Simulation summary

ZrCuAu₂ intermetallic (space group Fm3̄m), (110) surface by r²SCAN -> surface energy 1.4 J/m2